Calculated properties

Compound, Space group, Method, Cell volume per atom [A^3/atom]
monoclinic Pd2PtIrGe4, "Pm, No. 6", HSE06, 16